DFT results

We ran r2SCAN on RbCsSb2STe3 (space group P1, #1) and found that its mean electron effective mass is 1.03 electron masses.